First-principles data

aluminium nitride, Al-site Cd (CdAl), charge 0, spin 1/2, about C3v symmetry, nucleus: N with 4 Al at 1.91 to 1.92 Å, 5.22 Å from the atom with the most spin | r²SCAN on HSE06 geometries (remark: in a test radical the isotropic part was over 25% off the all-electron value) | ¹⁴N isotropic hyperfine coupling constant 2.95 MHz | dipolar hyperfine coupling T of ¹⁴N (A∥ = A_iso + 2T) 0.85 MHz